Simulation summary

Formula  Symmetry  System  Functional  Remark  Result
1T-TaSe2  -  uniaxially strained by -1.6% along [11-20]  HSE06+D3(BJ)  -  D(E) averaged from about 0.2 eV below to about 0.2 eV above E_F 0.360 states/eV per atom; avg. Fermi velocity v_F 7.404 10⁵ m/s; energy relative to the unstrained structure 2.743 meV atom⁻¹; applied uniaxial stress (σ > 0 for tension) -2.675 GPa
AlCoIrZr  F-43m  (001) plane strained biaxially by -1.2%  HSE06  -  lowest optical phonon frequency at Γ (imaginary shown as negative) 163.0 cm⁻¹
InGaAl2N4  Amm2  -  PET-OMAD-S (machine-learned potential)  -  compression modulus 172 GPa
AgSnSb  F-43m  +2.25% uniaxial strain along [001]  LDA  -  volume 25 Å^3/atom
Mo6WCo  C2/m  -  r²SCAN  not the ground state  volume 15 Å^3/atom
ZrHf2S4Te2  P3m1  -  optB88-vdW  -  volume 25 Å^3/atom
Zn2SnSeS3  Cm  -  GW (G0W0@PBEsol)  -  calculated band-gap energy 2.6 eV
TaNbWMo  I4/mmm  -1.5% biaxial strain in the (001) plane, other dimensions held  MACE-MPA-0 (machine-learned potential)  -  energy relative to the unstrained structure 16.17 meV atom⁻¹; average in-plane stress (σ_xx + σ_yy)/2 (tensile > 0) -10.59 GPa